Formula & Symmetry & Method & Result \\
\hline
ordered In$_{0.4}$Sc$_{0.2}$Al$_{0.4}$N & R3m & MACE-MPA-0 (machine-learned potential) & G$_{VRH}$ 59.01 GPa; Young's modulus E in the Hill approximation 154.9 GPa; single-crystal elastic constant C11 232.6 GPa; single-crystal elastic constant C12 90.16 GPa; single-crystal elastic constant C13 83.09 GPa; single-crystal elastic constant C33 264.0 GPa \\
AsBrZn$_2$ & I$\bar{4}$2d, no. 122 & r2SCAN meta-GGA & D$_{calc}$ 4.756 g/cm^3; ⟨d$_{NN}$⟩ 2.453 Å; a-axis lattice constant 5.800 Å; unit-cell edge length c 11.86 Å; average distance from the As site to its 4 nearest neighbors 2.361 Å \\